Calculated properties

r2SCAN+rVV10 predicts that anatase-phase TiO2 with 4 Al substituted for Ti and 2 O atoms removed in a cell of 12 formula units (lowest arrangement found, stress-free, space group C2/c) (remark: not checked against measurements) has a shortest lattice parameter of 3.484 Å, an intermediate unit-cell length of 3.831 Å, a longest unit-cell edge of 9.928 Å, a volume per formula unit of 32.88 Å3 and a maximum displacement d_max from ideal sites of 1.23 Å. LDA gives Pca2_1 ZrO2:(Al,Ge) with 12.5% Al and 6.25% Ge on the cation sublattice and 3.12% charge-compensating V_O on the O sublattice (stress-free, one quasi-random Zr26Al4Ge2O62 cell) (remark: not checked against measurements; the polar phase is strongly distorted) a ⟨ε∞⟩ of 5.14. dielectric-dependent range-separated hybrid r2SCAN gives In on Ga's site in free-standing monolayer GaS a stable defect charge q (EF = midgap) of 0.00 e, a highest stable charge state of 0.00 e and a lower end of the range of stable charges of -1 e. GGA-PBEsol predicts that the band of the umbrella of SiH3 bonded to Si (one mode per cell) at the reacting site after the step Si2H6(g) → Si2H5* + H* (at the two atoms of one dimer (bare Si and bare Si)) on otherwise H-covered Si(001)-2×1 (2.4 nm² cell) (remark: not checked against measurements; the product may have lower forms) has an infrared intensity per cell for polarization perpendicular to the surface of 6.1 km/mol.